We ran RPBE on diffusion of the pair of substitutional Cl and a vacancy on Al sites along the Σ5 (310)[001] symmetric tilt grain boundary in CsCl-type NiAl (remark: not checked against measurements) and found that its segregation energy from the same defect in bulk NiAl (negative if bound) is -2.06 eV.